When RuO4 adsorbed on a full inhibitor layer of butyltrihydroxysilane (bound by Si(nBu)(OH)3 + H* → SiC4H11O2* + H2O; 2.8 per nm²) on amorphous SiO2 with 4.1 OH/nm² (1.45 nm² cell) is calculated with r2SCAN+rVV10 (remark: one patch of a glass that a learned potential made; the slab has a lower form), the shortest distance from the molecule's O to the surface's Si is 3.18 Å, the height of the precursor's Ru above the undisturbed layer's top heavy atom is -2.8 Å and the net Bader charge of the adsorbed molecule is -0.06 e.